Simulation summary

formula & space group & case & method & remark & result \\
\hline
Ba$_{12}$Sr$_{10}$CaMg & C2/m & - & WC & - & electronic DOS in a window of about ±0.4 eV centered on the Fermi energy 1.206 states/eV per atom \\
La2PtPd5 & Pbam & - & r2SCAN+SOC & - & electronic DOS in a window of about ±0.4 eV centered on the Fermi energy 0.309 states/eV per atom \\
Y2CrPt3Si4 & P-4m2 & neutral H interstitial, 30-atom cell & r²SCAN & - & electronic DOS in a window of about ±0.4 eV centered on the Fermi energy 0.315 states/eV per atom; spin polarization near the Fermi level -0.44 %; total magnetic moment per cell 8.107 Bohr magnetons; maximum local spin moment 2.831 Bohr magnetons \\
Pd$_3$AuSn$_2$Sb$_6$ & R$\bar{3}$ & - & r2SCAN+rVV10+SOC & - & electronic DOS in a window of about ±0.4 eV centered on the Fermi energy 0.417 states/eV per atom \\
VW$_3$CN$_3$ & P3m1 & neutral W-site vacancy (site 1 of 3), cell size N$_{atoms}$ = 32 & HISS+SOC & - & electronic DOS in a window of about ±0.4 eV centered on the Fermi energy 0.248 states/eV per atom \\
Ba4ZnAl & P4/mmm & neutral Zn vacancy, 24-atom cell & r2SCAN+SOC & - & electronic DOS in a window of about ±0.4 eV centered on the Fermi energy 0.991 states/eV per atom \\
AgAl$_6$ & R$\bar{3}$m & neutral antisite Ag on the Al sublattice (site 1 of 3), cell size N$_{atoms}$ = 28 & r2SCAN+D3(BJ) & - & electronic DOS in a window of about ±0.4 eV centered on the Fermi energy 0.326 states/eV per atom \\
TaW3S7Te & P1 & - & rVV10 & doubtful & electronic DOS in a window of about ±0.4 eV centered on the Fermi energy 0.310 states/eV per atom \\
Np2Se5 & P42/nmc & Sb substituting for Se (4-fold site), 10% Sb & GGA-PBEsol & - & electronic DOS in a window of about ±0.4 eV centered on the Fermi energy 1.900 states/eV per atom; spin polarization near the Fermi level 80.23 %; total magnetic moment per cell 12.19 Bohr magnetons; maximum local spin moment 3.228 Bohr magnetons \\
Ba2CoWO6 & Fm-3m & N substituting for O, 16.7% N & GGA-PBEsol & - & electronic DOS in a window of about ±0.4 eV centered on the Fermi energy 0.392 states/eV per atom; spin polarization near the Fermi level -53.08 %; total magnetic moment per cell 2.452 Bohr magnetons; maximum local spin moment 1.919 Bohr magnetons \\
Au$_3$In$_4$Sn$_2$ & P$\bar{3}$m1 & neutral Sn-site vacancy, cell size N$_{atoms}$ = 36 & GGA-PBEsol & - & electronic DOS in a window of about ±0.4 eV centered on the Fermi energy 0.369 states/eV per atom \\
Mg$_3$Y$_3$Au$_2$Cu & P31m & neutral Au-site vacancy, cell size N$_{atoms}$ = 27 & r2SCAN+D3(BJ)+SOC & - & electronic DOS in a window of about ±0.4 eV centered on the Fermi energy 0.704 states/eV per atom \\
Mg$_3$Zr & P4/mmm & - & vdW-DF-C09 & - & electronic DOS in a window of about ±0.4 eV centered on the Fermi energy 0.606 states/eV per atom \\
Sc2Cu10Ga13Si & Cm & - & BLYP & - & electronic DOS in a window of about ±0.4 eV centered on the Fermi energy 0.274 states/eV per atom \\
Mo$_2$Rh$_5$Co & Amm2 & neutral N in an interstitial position, cell size N$_{atoms}$ = 32 & LDA & - & electronic DOS in a window of about ±0.4 eV centered on the Fermi energy 0.872 states/eV per atom; maximum local spin moment 0.019 Bohr magnetons \\
YScSb$_2$ & P$\bar{3}$m1 & neutral Sb self-interstitial, cell size N$_{atoms}$ = 36 & GGA-PBEsol & - & electronic DOS in a window of about ±0.4 eV centered on the Fermi energy 0.303 states/eV per atom \\